Computed values

rVV10 run on ZrSnS₃Se in Pmn2₁ finished: theoretical band-gap energy = 0.0 eV
HSE06 run on PdNiP(100) surface in P4/nmm, film thickness 7.1 Å finished: theoretical band-gap energy = 0.0 eV
HSE06 run on Cd₂ZnSSe₂ in P3m1 finished: theoretical band-gap energy = 1.7 eV
HSE06 run on Ta₅Mo₃(110) surface in P4/mmm, film thickness 4.5 Å finished: theoretical band-gap energy = 0.0 eV
HSE06 run on Mg₂HfPb in P4/mmm finished: theoretical band-gap energy = 0.0 eV
HSE06 run on Ni₅PdAgBi in Amm2 (remark: doubtful: the cell isn't fully relaxed) finished: theoretical band-gap energy = 0.0 eV
r2SCAN run on Ti₂FeAl₃(101̄0) surface in P6₃/mmc, film thickness 13.1 Å finished: theoretical band-gap energy = 0.0 eV
optB86b-vdW run on ZrTiSnS₆ in P1 finished: theoretical band-gap energy = 0.5 eV